rev-vdW-DF2//r2SCAN+rVV10 gives the reaction SnCl4 → SnCl3* + Cl* on a-HfO2 with an OH site density of 6.7 sites/nm² (surface cell area 1.19 nm²) (remark: not checked against measurements; one patch of a glass that a learned potential made) a reaction energy (from the separated reactants to the adsorbed products) of -1.36 eV. optB88-vdW//rev-vdW-DF2 predicts that the reaction Ru(cyclo[CH2CHCHCHCHCH])(cymene)* → Ru(cymene)* + cyclo[CH2CHCHCHCHCH]* on Ru(10-15) (cymene: p-cymene) (remark: this method puts whole depositions too far uphill) has a reaction energy (each species adsorbed separately) of -0.62 eV. rev-vdW-DF2 predicts that the reaction CH3N(CH)CH2* + O* → CH3N(C)CH2* + OH* on the Mo(110) surface (remark: not checked against measurements) has a reaction energy (each species adsorbed separately) of 0.75 eV. HSE06-D3(BJ)//r2SCAN+rVV10 predicts that the etch step *Zn + *OH + HBr(g) → *Zn-Br + H2O(g) (HBr turning OH into H2O) on hydroxylated wurtzite ZnO(0001), with 5.6 bridging OH per nm² (cell area 1.08 nm²) (remark: not checked against measurements; the polar slab has an unscreened field) has a reaction energy (from the separated reactants to the separated products) of -1.46 eV, a reaction energy (from the separated reactants to the separated products, at the best site found) of -1.66 eV and a reaction energy (from the separated reactants to the adsorbed products, before desorption) of -2.55 eV. optB88-vdW//rev-vdW-DF2 gives CF3C(O)CCOH(a) → CF3C(O)CCO(a) + H(a) on the Ir(211) facet (remark: not checked against measurements) a reaction energy (each species adsorbed separately) of -0.48 eV. r2SCAN+rVV10//rev-vdW-DF2 predicts that CH2NH2(a) → CH2NH(a) + H(a) on the Rh(111) facet (remark: not checked against measurements; the slab's lower magnetic state isn't used) has a reaction energy (each species adsorbed separately) of -0.01 eV. optB88-vdW//r2SCAN+rVV10 gives the reaction Mo(C6H6)2 → C12H11Mo* + H* (by C-H scission) at a full inhibitor layer of (dimethylamino)trimethylsilane (bound by SiMe3(NMe2) → SiC5H14N* + ½ H2; 2.0 per nm²) on bare W(110) (1.48 nm² cell) (remark: not checked against measurements; a structure isn't fully relaxed; no path to this product was searched; the inhibitors move aside, over an unknown barrier) a reaction energy (from the separated reactants to the adsorbed products) of -1.49 eV. optB88-vdW//rev-vdW-DF2 predicts that the reaction Al(CH3CH(CH3)O)(N(CH3)2)* → Al(CH3CH(CH3)O)* + N(CH3)2* on Al-terminated Al3Ti(110) (remark: this method puts whole depositions too far uphill) has a reaction energy (each species adsorbed separately) of 0.59 eV.